Calculations on Mn on Hf's site in monoclinic HfO2 [P21/c] (net spin 3 μB at charge 0 and 4 μB at charge -1) with r2SCAN + one-dimensional multiphonon theory with HSE06 coupling (remark: the host also self-traps holes; other routes probably dominate; depends on where the coupling is taken; such values missed their lab check badly, and real capture can be far faster) yield a hole-capture cross section of the -1 charge state at 300 K, direct multiphonon process of 4.5e-16 cm².